First-principles data

1. Cs3PrDy2S6 [C2/m]: r2SCAN+rVV10 Dy–S nearest-neighbor distance 2.77 Å, Pr–S nearest-neighbor distance 2.87 Å, Cs–S nearest-neighbor distance 3.42 Å
2. Y10Ge3Bi3 [P-62m]: r2SCAN Y–Ge nearest-neighbor distance 2.99 Å, Y–Bi nearest-neighbor distance 3.04 Å, distance between nearest yttrium atoms 3.07 Å
3. K4NaHg3F12 [Im-3m]: r2SCAN Hg–F nearest-neighbor distance 2.18 Å, Na–F nearest-neighbor distance 2.26 Å, K–F nearest-neighbor distance 3.14 Å
4. Li10N3Cl [P-6m2]: r2SCAN Li–N nearest-neighbor distance 1.91 Å, Li–Cl nearest-neighbor distance 2.84 Å
5. Ca2Ag2Au [C2/m]: r2SCAN distance between nearest silver atoms 2.79 Å, Ag–Au nearest-neighbor distance 2.79 Å, Ca–Ag nearest-neighbor distance 3.05 Å, Ca–Au nearest-neighbor distance 3.09 Å
6. CsLiZn2Cl6 [C2/c]: r2SCAN+rVV10 Zn–Cl nearest-neighbor distance 2.21 Å, Li–Cl nearest-neighbor distance 2.27 Å, Cs–Cl nearest-neighbor distance 3.50 Å
7. Ta2RhSe6 [C2/m]: r2SCAN+rVV10 Rh–Se nearest-neighbor distance 2.43 Å, Ta–Se nearest-neighbor distance 2.59 Å
8. Sc2NiIrIn4 [Amm2]: r2SCAN Ni–In nearest-neighbor distance 2.64 Å, Ir–In nearest-neighbor distance 2.72 Å, Sc–Ni nearest-neighbor distance 2.81 Å, Sc–Ir nearest-neighbor distance 2.90 Å
9. RbTlCuCl4 [P21/m]: r2SCAN+U+rVV10 Cu–Cl nearest-neighbor distance 2.20 Å, Tl–Cl nearest-neighbor distance 3.15 Å, Rb–Cl nearest-neighbor distance 3.25 Å
10. LaAg3Zn2 [Cmcm]: r2SCAN Ag–Zn nearest-neighbor distance 2.59 Å, La–Ag nearest-neighbor distance 3.26 Å
11. Mg3Pt2 [P-3m1]: r2SCAN Mg–Pt nearest-neighbor distance 2.68 Å
12. RbCd4P3 [R-3m]: r2SCAN+rVV10 Cd–P nearest-neighbor distance 2.56 Å, Rb–P nearest-neighbor distance 3.46 Å